formula; space group; case; theory; remark; ⁶⁹Ga principal hyperfine coupling constant (smallest in magnitude) [MHz]; ⁶⁹Ga principal hyperfine coupling constant (second largest in magnitude) [MHz]; largest-magnitude principal value of the ⁶⁹Ga hyperfine tensor [MHz]
beta-gallium oxide; -; pair made of lithium incorporated on the gallium sublattice and zirconium incorporated on the gallium sublattice, charge +1, spin 1, on the Ga site with 4 O at a mean 1.84 Å and the Ga site with 6 O at a mean 2.00 Å, about C1 symmetry, nucleus: Ga with 6 O at 1.92 to 2.09 Å, 2.02 Å from the atom with the most spin; HSE; the isotropic part lacks core polarization; -31.7; -31.8; -32.6
wurtzite gallium nitride; P6_3mc; pair made of manganese incorporated on the gallium sublattice and sulfur incorporated on the nitrogen sublattice, charge +1, spin 2, about Cs symmetry, nucleus: Ga with 4 N at 1.93 to 1.96 Å, 2.95 Å from the atom with the most spin; HSE; the isotropic part lacks core polarization; 12.2; 12.8; 15.3
cubic gallium arsenide; -; pair made of carbon incorporated on the arsenic sublattice and an arsenic vacancy defect, charge -1, spin 1/2, about C1 symmetry, nucleus: Ga with 3 As at 2.50 to 2.65 Å and 1 Ga at 2.84 Å, 3.51 Å from the atom with the most spin; HSE; "this charge is never the stable one; the isotropic part lacks core polarization"; 191; 200; 223